DFT results

Q: What does r2SCAN+D3(BJ)-ATM give for Ca3BAsO3 [P6_3/mmc]?
A: The hole mass (harmonic mean over directions) is 0.814 m_e.

Task: estimate the PBE+D3 result for rutile ZnF2 [P42/mnm] (remark: doubtful).
Answer: hole mass (harmonic mean over directions) 3.165 m_e